Calculated properties

AgAlF12Pt2 in P-1, no. 2 / r2SCAN meta-GGA / enthalpy of formation -2.1 eV atom⁻¹
RuSi2 in Fm-3m, no. 225, constrained to the CoSi2 lattice / WC / DOS within ~0.2 eV of E_F 0.592 states/eV per atom / average electron speed at the Fermi level 6.441 10⁵ m/s
HfN3TiZr in P-6m2, no. 187, -1% isotropic strain within the (0001) plane / PET-OMAD-S (machine-learned potential) / E(ε) − E(0) 3.757 meV per atom / mean in-plane stress σ_∥ (positive = tensile) -5.615 GPa
In2SeTe, 2D sheet / rev-vdW-DF2 (remark: doubtful) / E_vac − E_VBM 5.8 eV
rhenium ditelluride in Pa-3, no. 205 / DFT-LDA (remark: doubtful) / DOS within ~0.4 eV of E_F 1.026 states/eV per atom
PbSSeZn in P3m1, no. 156, pressure: 2 GPa / GLLB-SC / calculated band-gap energy 1.7 eV
MnPTe3 in C2 / DFT-LDA (remark: doubtful: it includes the strain energy of another functional's geometry) / enthalpy of formation 0.1 eV atom⁻¹
AlN5Sc4 in C2/m, no. 12 / DFT (PBE) (remark: doubtful: the gap is so narrow that the bands may be inverted) / directional harmonic mean hole mass ⟨1/m_h*⟩⁻¹ 0.387 m_0